{"compound": "PaIn3Pb2Se6", "space_group": "No. 12", "method": "r²SCAN+rVV10", "mean Bader charge on lead atoms [e]": 0.94, "mean Bader charge on indium atoms [e]": 0.64, "mean Bader charge on protactinium atoms [e]": 2.09, "mean Bader charge on selenium atoms [e]": -0.98}
{"compound": "ScYSb2", "space_group": "No. 123", "method": "r²SCAN+rVV10", "mean Bader charge on yttrium atoms [e]": 1.70, "mean Bader charge on scandium atoms [e]": 1.61, "mean Bader charge on antimony atoms [e]": -1.66}